DFT results

When WGeO4 (space group Pnna) is calculated with HSE06, the calculated smallest direct gap is 1.991 eV.

We ran LDA on VWMnGe (space group F-43m) (remark: not the ground state; doubtful) and found that its volume is 13 Å³/atom.

When Cs2LiRhF6 (space group Fm-3m) is calculated with LDA, the min. optical phonon freq. at Γ (imag. as negative) is 80.76 cm⁻¹.

When Mo2Cr2C3 (space group C2/m) is calculated with OFR2, the volume is 10 Å³/atom.

When TaTiNbW4Cr (space group R-3m) (R-3m order with 100% unlike pairs) is calculated with r2SCAN+rVV10, the DOS within ~0.4 eV of E<sub>F</sub> is 0.829 states/eV per atom and the energy relative to the ordered R3m structure is -0.302 meV per atom.

We ran PBEsol+DMFT on In5 Ni2 Zr1 (space group I4/mmm) and found that its long-time d-shell moment in the paramagnet (maximum over sites) is 0.041 μ_B, its maximum instantaneous local moment of a d shell is 0.931 μ_B and its quasiparticle mass renormalization is 1.122.

When Co1 Mn1 Ni2 Pd2 (space group P2/m) (under uniaxial strain of +1.5% in the [010] direction, other dimensions fixed) is calculated with PBEsol, the DOS within ~0.2 eV of E<sub>F</sub> is 1.106 states/eV per atom, the spin polarisation near the Fermi level is -29.53 %, the largest on-site spin moment is 3.294 μ_B, the energy relative to the unstrained structure is 2.417 meV per atom and the axial stress under uniaxial loading (tensile positive) is 4.249 GPa.

We ran LDA on Ir4Fe (space group C2/m) (at 8 GPa) and found that its DOS within ~0.4 eV of E<sub>F</sub> is 1.013 states/eV per atom and its largest on-site spin moment is 1.929 μ_B.